Simulation summary

When a neutral vacant platinum site (Va(Pt)) (site 3 of 4) in Hf2Pt9Bi (P4/mmm) (periodic cell with 24 atoms) is calculated with OFR2, the electronic density of states near the Fermi level (within about 0.4 eV) is 0.428 states/eV per atom.
We ran PBEsol on Mg3Pd12Ga (P4/mmm) and found that its electronic density of states near the Fermi level (within about 0.4 eV) is 0.823 states/eV per atom.
When a tin-on-aluminum substitution (Sn(Al)) in YPt2Al3 (P-3m1) (1-in-27 replacement) is calculated with optB86b-vdW, the electronic density of states near the Fermi level (within about 0.4 eV) is 0.380 states/eV per atom.
When Sr5RhAg2 (P-1) is calculated with LDA, the electronic density of states near the Fermi level (within about 0.4 eV) is 0.624 states/eV per atom.
We ran r2SCAN+rVV10 on a neutral V vacancy (6-fold site) in Ti2V11 (R-3m) (52-atom cell) and found that its electronic density of states near the Fermi level (within about 0.4 eV) is 1.255 states/eV per atom.
When a gallium-on-aluminum substitution (Ga(Al)) (site 1 of 2) in Cu3Al (P3m1) (25% Ga doping) is calculated with r2SCAN-L (remark: doubtful: the k-mesh, or the interpolation on it, may be too coarse), the electronic density of states near the Fermi level (within about 0.4 eV) is 0.297 states/eV per atom.
When a rhenium-on-aluminum substitution (Re(Al)) (site 2 of 2) in D022 VAl3 (1-in-27 replacement) is calculated with r2SCAN-L, the electronic density of states near the Fermi level (within about 0.4 eV) is 0.446 states/eV per atom.
We ran r²SCAN on Ca2RuNiGe2 (P-4m2) and found that its electronic density of states near the Fermi level (within about 0.4 eV) is 0.587 states/eV per atom.
We ran vdW-DF on a calcium-on-strontium substitution (Ca(Sr)) in SrNi2Si2N (I4/mmm) (1-in-5 replacement) and found that its electronic density of states near the Fermi level (within about 0.4 eV) is 0.351 states/eV per atom.
We ran PBEsol on Ru4IrRh3Co6 (Pm) and found that its electronic density of states near the Fermi level (within about 0.4 eV) is 1.232 states/eV per atom, its degree of spin polarisation around E_F is -22.48 %, its highest spin magnetic moment among all atomic sites is 1.807 μB and its alloy formation enthalpy from the R3m parent compounds Ru2Rh2Co3 and Ru2Ir2Co3 is -2.294 meV per atom.
When Nb5MoSi2 (P-4m2) is calculated with r²SCAN, the electronic density of states near the Fermi level (within about 0.4 eV) is 0.878 states/eV per atom.
We ran PBEsol on Y5Ta2O12 (C2/m) and found that its electronic density of states near the Fermi level (within about 0.4 eV) is 0.065 states/eV per atom.
When an aluminum-on-silicon substitution (Al(Si)) in Ba3Ga2Si2 (C2/m) (1-in-10 replacement) is calculated with HSE06, the electronic density of states near the Fermi level (within about 0.4 eV) is 0.336 states/eV per atom.
When a neutral vacant molybdenum site (Va(Mo)) (site 1 of 2) in TiMo2Se6 (P3m1) (periodic cell with 36 atoms) is calculated with r2SCAN+rVV10, the electronic density of states near the Fermi level (within about 0.4 eV) is 0.397 states/eV per atom.
When an iridium-on-platinum substitution (Ir(Pt)) (next to 3 Pt and 3 Te) in mitrofanovite Pt3Te4 (1-in-12 replacement) is calculated with optB88-vdW, the electronic density of states near the Fermi level (within about 0.4 eV) is 0.352 states/eV per atom.
We ran r2SCAN+rVV10 on a neutral vacant indium site (Va(In)) in Mg3Au2In (Pmc21) (periodic cell with 24 atoms) and found that its electronic density of states near the Fermi level (within about 0.4 eV) is 0.313 states/eV per atom.